Computed values

* SiHCl on the Ni/Si-terminated (111) surface of NiSi: rev-vdW-DF2 shortest bond from adsorbate Si to surface Si 2.37 angstrom, r(Si–H) within the adsorbate 1.50 angstrom, r(Si–Cl) within the adsorbate 2.08 angstrom
* SiH2Br adsorbed on Si-terminated C49-TiSi2(021) (axes a < c < b): rev-vdW-DF2 shortest bond from adsorbate Si to surface Si 2.30 angstrom, shortest adsorbate-to-substrate Si–Ti bond distance 2.88 angstrom, shortest adsorbate-to-substrate H–Ti bond distance 1.97 angstrom, maximum Si-H bond length within the adsorbate 1.56 angstrom, r(Si–Br) within the adsorbate 2.24 angstrom
* SiH2 adsorbed on bare CoSi2(111), ending in a Si-Co-Si trilayer, coverage 0.91 per nm², intact: r2SCAN+rVV10 shortest adsorbate Si–surface Si bond length 2.37 angstrom, shortest Si(adsorbate)-Co(surface) bond length 2.26 angstrom, largest Si-H bond length change upon adsorption -0.037 angstrom
* SiCl adsorbed on Si-terminated tetragonal MoSi2(112) precovered with 14.5 O per nm², 1.24 nm² cell: rev-vdW-DF2 (remark: the surface itself rearranges; the layer rearranges into a higher form than its reference, and a lower one may exist; the layer has a lower arrangement that the search missed; may include a further rebuilding of the surface) shortest bond from adsorbate Si to surface Si 2.37 angstrom, r(Si–Cl) within the adsorbate 2.10 angstrom